Calculated properties

Task: estimate the PET-OMat-S (machine-learned potential) result for Ca$_{2}$SnN$_{2}$ in C2/m, #12.
Answer: mean atomic volume 17 A^3/atom